| Compound | Symmetry | Case | Theory | Computed band gap [eV] |
|---|---|---|---|---|
| Cu2KRbC4 | P-4m2 | at p = 6 GPa | HSE06 | 2.30 |
| Ti3SiB | Cmcm | - | HSEsol | 0.00 |